Computed values

An O atom (bonded to 2 In and 1 Ga; to 2 In, 1 Ga and 1 Zn without the defect; 2.69 Å from the defect) at an O vacancy holding one H (charge +1; as H on metal; the missing O was bonded to 3 In; nearest metals In at 1.9 Å, In at 2.2 Å, In at 2.3 Å, Ga at 2.9 Å and Ga at 3.5 Å) in a-InGaZnO<sub>4</sub> obtained at a quenching rate of 3 K ps⁻¹ was studied in HSE06 on r²SCAN geometries (remark: such values missed their lab check; a learned potential made the glass), where its ¹⁷O quadrupole coupling C_Q (eQV_zz/h) equals 4.26 MHz.